Si dangling bond (back-bonded to two Ge and one O) near the HfO<sub>2</sub>/SiO<sub>2</sub>/Si<sub>0.75</sub>Ge<sub>0.25</sub>(001) interface with Si<sub>0.75</sub>Ge<sub>0.25</sub> strained to Si, 0.4 Å into the Si0.75Ge0.25 from interface 4, the lower (001) face of Si0.75Ge0.25 against SiO2, total charge 0, reaction: Si• + HF → Si-F + H by HSE (remark: one path at one site in one model; the released atom ends up bonded, not free; an end point may not be fully relaxed; more than one step, with one saddle converged; not checked against measurements) => transition-state energy relative to the isolated neutral dangling bond and gas-phase HF 0.89 eV
a Ga dangling bond (backed by two Sb and one O) near the interface of Al2O3 on Ga-terminated GaSb(001), 0.2 Å into the GaSb from interface 1, the upper cation-terminated (001) face of GaSb against Al2O3, total charge 0, reaction: Ga• + HF → Ga-F + H by LC-ωPBE (remark: one path at one site in one model; the released atom ends up bonded, not free; an end point may not be fully relaxed; more than one step, with one saddle converged; not checked against measurements) => transition-state energy relative to the isolated neutral dangling bond and gas-phase HF 0.54 eV